## SrCd2Cl6 (P-31m)
r2SCAN+rVV10 results
volume: 27.0 A^3/atom

## O3PbSr2 (No. 44)
r2SCAN+rVV10 results
formation enthalpy: -2.41 eV per atom

## Ag3SbI6 (R3)
HSE06 results
theoretical band-gap energy: 2.72 eV

## hydrogen chloride (HCl) (No. 198)
r2SCAN+rVV10 results
mass density: 1.64 g cm⁻³
signed distance to the hull of all other phases (positive above): 13 meV atom⁻¹
cohesive energy per atom: 2.44 eV per atom
measured: HCl (β, Fm-3m): density = 1.47 g/cm³ (107 K)

## Te3Tl4 (No. 220)
PBEsol, Reuss's bound at 300 K results
BR (300 K, PBEsol): 31.1 GPa

## Cs2HfO4Sr (No. 7)
r²SCAN results
ε∞: 2.90
lowest optical phonon frequency at Γ: 35 cm^-1
highest zone-centre phonon wavenumber with the longitudinal-optical (LO) correction: 740 cm^-1

## F3HgSb (No. 160)
optB86b-vdW results
magnetization M: 0.00 μB/atom

## C2O2RbZr3 (No. 194), wavelength: 633, thickness: 10
PBEsol results
minimum ħω_p over polarizations: 0.08 eV
width of the transparency window above the lowest plasmon: 0.10 eV
633 nm reflectivity: 37 %
LSPR quality factor −ε′/ε″ (λ = 633 nm): 0.00
CIE L*: 57
color coordinate a*: 14